Calculated properties

We ran HSE06 ΔSCF on r2SCAN+rVV10 geometries on a surface Hf atom (bonded to 3 O and 5 F, and to N of the adsorbate; 1.6 Å below the adsorbate-free surface's top heavy atom) beside intact adsorbed Hf(NMe2)4 on fluorinated monoclinic HfO2(-111), with 18.3 F per nm² (coverage 0.76 per nm²) (remark: its lab check passed, but had no case like this; the surface is metastable, as it has a lower form; its calibration, in a metal, may not carry over; a bond of the surface opens; less sure for a transition metal in a compound) and found that its Hf 4f7/2 core ionization energy (relative to the vacuum level of the surface with no adsorbate, calibrated using one experimental peak) is 25.28 eV.
When a Hf atom (in C7H12HfNO; bonded to O, N and 5 C, and to O of the surface) of the adsorbed product of the step O-Hf(C5H5)(NMe2)2* + H2O → O-Hf(C5H5)(NMe2)(OH)* + HNMe2 (earlier: HfCp(NMe2)3 binds at O-H and loses NMe2 as HNMe2) on (101) surface of α-cristobalite SiO₂ with a single-silanol density of 4.9 nm⁻² (adsorbate coverage of 0.61 per nm²) is calculated with HSE06 ΔSCF on r2SCAN+rVV10 geometries (remark: its lab check passed, but had no case like this; its calibration, in a metal, may not carry over; the product may have lower forms; less sure for a transition metal in a compound), the Hf 4f7/2 core ionization energy (relative to the vacuum level of the surface with no adsorbate, calibrated using one experimental peak) is 21.71 eV.
When a Hf atom (bonded to 4 Cl, and to 4 Cu of the surface) of intact adsorbed HfCl4 on clean (111) surface of copper (adsorbate coverage of 1.14 per nm²) is calculated with PBEsol ΔSCF on r2SCAN+rVV10 geometries (remark: its lab check passed, but had no case like this; its calibration, in a metal, may not carry over; less sure for a transition metal in a compound), the Hf 4f7/2 XPS peak position on a Fermi-referenced binding-energy scale calibrated with one measured line is 15.75 eV.
We ran PBEsol ΔSCF on r2SCAN+rVV10 geometries on a Hf atom (in Cl2Hf; bonded to 2 Cl, and to 2 O of the surface) of the adsorbed product of the step O-H* + O-HfCl3* → (O)2HfCl2* + HCl (earlier: HfCl4 binds at O-H and loses Cl as HCl) on amorphous InGaZnO4 with 6.9 OH per nm² (coverage 0.86 per nm²) (remark: its lab check passed, but had no case like this; one small patch, and a learned potential made the glass; the surface is metastable, as it has a lower form; its calibration, in a metal, may not carry over; the product may have lower forms; less sure for a transition metal in a compound) and found that its Hf 4f7/2 core ionization energy (relative to the vacuum level of the surface with no adsorbate, calibrated using one experimental peak) is 20.53 eV.
When a Hf atom (bonded to 4 O, and to N of the surface) of intact adsorbed Hf(OMe)4 on clean TiN(100) surface (adsorbate coverage of 0.86 per nm²) is calculated with r2SCAN ΔSCF on r2SCAN+rVV10 geometries (remark: its lab check passed, but had no case like this; its calibration, in a metal, may not carry over; less sure for a transition metal in a compound), the Hf 4f7/2 XPS peak position on a Fermi-referenced binding-energy scale calibrated with one measured line is 15.98 eV.
We ran RPBE ΔSCF on r2SCAN+rVV10 geometries on a Hf atom (in C9H17HfN2; bonded to 2 N and 5 C, and to 2 O of the surface) of reacted HfCp(NMe2)3 (split into C9H17HfN2 (on Mo and O) and C2H6N (on Mo)) on O-covered Mo(110) (0.50 ML, threefold sites, 2×1) (adsorbate coverage of 0.89 per nm²) (remark: its lab check passed, but had no case like this; its calibration, in a metal, may not carry over; other products may be lower; less sure for a transition metal in a compound) and found that its Hf 4f7/2 XPS peak position on a Fermi-referenced binding-energy scale calibrated with one measured line is 15.86 eV.
When a Hf atom (in C4H12HfN2; bonded to 2 N, and to 3 N of the surface) of the adsorbed product of the step N-H* + N-Hf(NMe2)3* → (N)2Hf(NMe2)2* + HNMe2 (earlier: Hf(NMe2)4 binds at N-H and loses NMe2 as HNMe2) on Si₃N₄(0001) (β phase, NH₂: 6.0 nm⁻², NH: 6.0 nm⁻²) (adsorbate coverage of 0.67 per nm²) is calculated with r2SCAN ΔSCF on r2SCAN+rVV10 geometries (remark: its lab check passed, but had no case like this; its calibration, in a metal, may not carry over; the product may have lower forms; less sure for a transition metal in a compound), the Hf 4f7/2 core ionization energy (relative to the vacuum level of the surface with no adsorbate, calibrated using one experimental peak) is 19.26 eV.
We ran HSE06 ΔSCF on r2SCAN+rVV10 geometries on a Hf atom (in C9H24HfN3; bonded to 3 N, and to 2 O of the surface) of the adsorbed product of the step Hf(NEtMe)4 → Hf(NEtMe)3* + NEtMe* on clean (101̄0) surface of wurtzite ZnO (adsorbate coverage of 0.75 per nm²) (remark: its lab check passed, but had no case like this; its calibration, in a metal, may not carry over; the product may have lower forms; less sure for a transition metal in a compound) and found that its Hf 4f7/2 core ionization energy (relative to the vacuum level of the surface with no adsorbate, calibrated using one experimental peak) is 21.20 eV.
We ran HSE06 ΔSCF on r2SCAN+rVV10 geometries on a Hf atom (bonded to 4 Cl, and to 3 O of the surface) of intact adsorbed HfCl4 on α-Al₂O₃ (0001) (hydroxylated, bridging OH: 15.3 nm⁻²) (adsorbate coverage of 0.73 per nm²) (remark: its lab check passed, but had no case like this; its calibration, in a metal, may not carry over; less sure for a transition metal in a compound) and found that its Hf 4f7/2 core ionization energy (relative to the vacuum level of the surface with no adsorbate, calibrated using one experimental peak) is 21.33 eV.
When a Hf atom (in Cl3Hf; bonded to 3 Cl, and to Si of the surface) of the adsorbed product of the step Si-H* + HfCl4 → Si-HfCl3* + HCl on 4H-SiC(0001), with one H on each top Si atom (coverage 1.02 per nm²) is calculated with HSE06 ΔSCF on r2SCAN+rVV10 geometries (remark: its lab check passed, but had no case like this; its calibration, in a metal, may not carry over; the product may have lower forms; less sure for a transition metal in a compound), the Hf 4f7/2 core ionization energy (relative to the vacuum level of the surface with no adsorbate, calibrated using one experimental peak) is 22.26 eV.
When a Hf atom (bonded to 4 Cl, and to 2 Ir of the surface) of intact adsorbed HfCl4 on clean (111) surface of iridium (adsorbate coverage of 0.98 per nm²) is calculated with r2SCAN ΔSCF on r2SCAN+rVV10 geometries (remark: its lab check passed, but had no case like this; its calibration, in a metal, may not carry over; less sure for a transition metal in a compound), the Hf 4f7/2 XPS peak position on a Fermi-referenced binding-energy scale calibrated with one measured line is 15.69 eV.